With DFT-HSE06, we obtain for orthorhombic LiPaO3 [Immm, no. 71] a calculated VBM–CBM gap of 4.33 eV. Calculations on the (001) surface of CsAuGa2Al4 [P4/mmm] with r²SCAN+rVV10 yield a specific surface energy of 0.59 J m⁻². Calculations on a (100)-oriented surface of tetragonal Sr2Ir [I4/mcm, no. 140] with DFT-PBE (remark: perhaps lowered by a distortion) yield a specific surface energy of 0.41 J m⁻². With DFT-r2SCAN, we obtain for tetragonal Ti2CuHg [P4mm, no. 99] a calculated VBM–CBM gap of 0.00 eV.